Calculated properties

With a mean-field microkinetic model on RPBE//rev-vdW-DF2 (worse than guessing on published processes), we obtain for thermal ALD of ScSi on Sc/Si-terminated ScSi(010) (axes c < a < b) from Sc(MeCp)3, then SiH4, then H2 (doses: 10 Pa for 2 s then 100 Pa for 10 s then 100 Pa for 10 s, with 5 s purges) (remark: this model missed its lab check; the model has no silicide that is richer in Si; growth from the precursor alone may be false; the precursor already loosens a ligand as it lands; the model has no sink for the precursor's carbon, so any that stays limits growth; no growth of ScSi; that may be false, as this functional puts deposition too far uphill) a net Sc atom uptake per ALD cycle at 100 °C of 0.00 atoms/nm², a net Sc atom uptake per ALD cycle at 200 °C of 0.00 atoms/nm², a net Sc atom uptake per ALD cycle at 300 °C of 0.00 atoms/nm² and a net Sc atom uptake per ALD cycle at 400 °C of 0.00 atoms/nm².